DFT results

orthorhombic indium gallium oxide InGaO3 (Cmc2_1) (+1.5% uniaxial strain along [100], other dimensions held) was studied in HSE06+D3(BJ), where its softest optical mode frequency at q = 0 (negative if unstable) equals 74.46 cm^-1.
Within r2SCAN meta-GGA, monoclinic barium calcium tungsten oxide Ba2CaWO6 (C2/m) (-1% uniaxial strain along [001]) is found to have a low-frequency dielectric constant of 26.
Sc3GaN (Pm-3m) was studied in SevenNet-0 (machine-learned potential), where its bulk modulus equals 113 GPa.
Within r²SCAN+rVV10, monoclinic strontium nickel iodide Sr2NiI6 (C2/m) is found to have a softest optical mode frequency at q = 0 (negative if unstable) of -34.30 cm^-1.